DFT results

crystal; symmetry; system; method; result
Hf3Zr2TiN6; C2/m; (100) surface plane, 14.2-Å-thick slab; DFT-PBE; density of electronic states g(E) within roughly 0.2 eV on either side of the Fermi level 0.446 states/eV per atom
ordered W0.5Mo0.5Se1.5Te0.5; P3m1; neutral Mo-site vacancy (V_Mo) (next to 3 Se and 3 Te), 36 atoms per supercell, pure elements as reference; PBE+D3(BJ); formation energy 4.00 eV
Pb (elemental lead); -; slab model of the (0001) surface, approx. thickness 12 Å, Ge instead of the outermost Pb; DFT-PBE; work function Φ 4.57 eV
hexagonal tantalum disilicide; -; (0001) surface plane, 8.8-Å-thick slab; PET-MAD-S 1.6 (machine-learned potential); surface energy σ 2.26 J/m2